DFT results

We ran AM05 on Tl2MgSiSe4 (I-42m) and found that its hole mass (harmonic mean over directions) is 0.578 m_e.
We ran r²SCAN+D3(BJ) on SnPtS3Se (Cm) and found that its hole mass (harmonic mean over directions) is 0.807 m_e.
We ran r²SCAN+D3(BJ) on a sheet of Re2SSe2Te (P-1) (2 layers) and found that its hole mass (harmonic mean over directions) is 1.039 m_e.
When thallium mercury bromide (Tl2HgBr4) (C2/m) is calculated with DFT (PBEsol), the hole mass (harmonic mean over directions) is 0.725 m_e, the shear modulus (Hill average) is 5.75 GPa, the Young's modulus (Hill average) is 15.17 GPa, the Poisson's ratio (Hill average) is 0.318 and the longitudinal speed of sound in a polycrystal is 1.796 km/s.
When AlGa3P2As2 (P-1) is calculated with HSE06 hybrid DFT, the hole mass (harmonic mean over directions) is 0.237 m_e and the energy of mixing from Ga2PAs and Al2PAs in the P21/m structure is -5.388 meV/atom.
When sodium silver indium telluride (NaAgIn2Te4) (I-42m) is calculated with DFT-LDA (remark: doubtful: the gap is so narrow that the bands may be inverted), the hole mass (harmonic mean over directions) is 0.136 m_e.
We ran r2SCAN meta-GGA on HgBa2AsP (Cmc21) and found that its hole mass (harmonic mean over directions) is 0.293 m_e and its energy of mixing from Ba2HgAs2 and Ba2HgP2 in the Cmc21 structure is -4.357 meV/atom.
When cesium iridium sulfide (Cs4IrS4) (C2/m) is calculated with HSE06 hybrid DFT (remark: not the ground state), the hole mass (harmonic mean over directions) is 2.539 m_e and the largest spin moment on one atom is 1.448 μB.
We ran r²SCAN+rVV10 on MnC2O6 (R-3) and found that its hole mass (harmonic mean over directions) is 1.769 m_e and its largest spin moment on one atom is 2.692 μB.
We ran DFT (PBEsol) on BiGaTeO6 (P312) and found that its hole mass (harmonic mean over directions) is 0.620 m_e, its shear modulus (Hill average) is 64.45 GPa, its Young's modulus (Hill average) is 168.2 GPa, its elastic constant C11 is 263.4 GPa and its elastic constant C12 is 124.8 GPa.
When barium strontium tin telluride (BaSr3Sn2Te6) (P1) is calculated with SOGGA (remark: doubtful), the hole mass (harmonic mean over directions) is 0.694 m_e.
We ran r2SCAN meta-GGA on AuTlThSeS2 (Cmcm) and found that its hole mass (harmonic mean over directions) is 0.718 m_e and its median energy of the optical transitions is 4.763 eV.